Calculated properties

[HSEsol] AgAlTe2 [I-42d]: calculated energy gap = 2.09 eV; vs measured: band gap = 2.2 eV (chalcopyrite)
[revTPSS] orthorhombic Ni₄Pr₃Si₄ [Immm] (remark: 4f levels left out): calculated energy gap = 0.00 eV
[DD-RSH-CAM with spin-orbit coupling] BaY2F8 [C2/m]: calculated energy gap = 13.11 eV
[DFT-HSE06] MgMnSiO4 [Pnma]: calculated energy gap = 4.53 eV
[DFT-HSE06] columbite-type MgV2O6 [Pbcn]: calculated energy gap = 3.56 eV
[DD-r2SCANH with spin-orbit coupling] orthorhombic Zn₂BaO₃ [Cmc2₁]: calculated energy gap = 4.65 eV
[r2SCAN+rVV10] cubic Hf₃CBi [Pm-3m]: calculated energy gap = 0.00 eV
[DD-RSH-CAM with spin-orbit coupling] monoclinic Ga₂InAs₃ [Cc]: calculated energy gap = 1.04 eV
[DFT-r2SCAN] Y4TeSe3 [P63/mmc]: calculated energy gap = 0.00 eV
[DFT-HSE06] 9R-BaMnO3 [R-3m]: calculated energy gap = 3.59 eV
[DFT-HSE06] monoclinic ordered Sc₂Se₀.₅S₂.₅ [Cm]: calculated energy gap = 1.71 eV
[HSE06+D3] orthorhombic Lu₂TeS₂ [Immm]: calculated energy gap = 2.33 eV
[DFT-HSE06] orthorhombic Sn₃K₂O₇ [Pnma]: calculated energy gap = 3.58 eV
[r2SCAN+rVV10] orthorhombic GaInP₂S₈ [P222]: calculated energy gap = 2.84 eV
[DFT-HSE06] orthorhombic Ag₃SrF₆ [Cmmm]: calculated energy gap = 1.43 eV
[r2SCAN+rVV10] monoclinic Ta₄Y₁₀O₂₅ [Pm]: calculated energy gap = 3.82 eV